Calculated properties

We ran PBEsol on HSE06 geometries on the N(O)-Mg(Hf) associate in m-HfO₂ (charge +2, spin 1/2, on the O site with 3 Hf at a mean 2.08 Å, about C1 symmetry, nucleus: Hf with 7 O at 2.03 to 2.44 Å, 3.51 Å from the atom with the most spin) (remark: the isotropic part lacks core polarization) and found that its A_iso(¹⁷⁷Hf) is 7.01 MHz and its axial part (A∥ − A_iso)/2 of the ¹⁷⁷Hf hyperfine tensor is 0.91 MHz.